DFT results

According to RPBE, Ta solute at the (213̄1) twin boundary in hexagonal close-packed Ru (1 solute atom per 0.93 nm²) (remark: the same calculation in r2SCAN missed its lab check) has an energy change on moving the solute from a substitutional site in bulk Ru to the most stable segregation site of -0.54 eV.

At the RPBE level, Ag at the coincidence-site-lattice interface Ru(0001)/β-Si₃N₄(0001) (one impurity atom per 1.58 nm², near-coincidence match of 25:3 surface cells, in-plane rotation 30°, misfit accommodated by straining Si₃N₄ 2.6% and 2.6%) (remark: not checked against measurements; an idealized interface, with no sites tried inside the Si3N4) shows an energy change on moving the solute from a substitutional site in bulk Ru to the most stable segregation site of -1.46 eV.

At the DFT (PBEsol) level, Mo at the coincidence interface of Ru(0001) with N-terminated TiN(111) (one solute atom per 1.01 nm², matched at 16:13 surface cells, rotated by 13.9°, TiN strained by 0.3% and 0.3%) (remark: not checked against measurements; an idealized interface, with no sites tried inside the TiN) shows an energy change on moving the solute from a substitutional site in bulk Ru to the most stable segregation site of -1.15 eV.

According to r2SCAN meta-GGA, phosphorus at the coincidence-lattice interface between Ru(0001) and the Si-terminated (111) face of cubic 3C-SiC (one impurity atom per 0.76 nm², near-coincidence match of 4:3 surface cells, in-plane rotation 30°, misfit accommodated by straining SiC 1.4% and 1.4%) (remark: not checked against measurements; an idealized interface, with no sites tried inside the SiC) has an energy change on moving the solute from a substitutional site in bulk Ru to the most stable segregation site of -1.01 eV.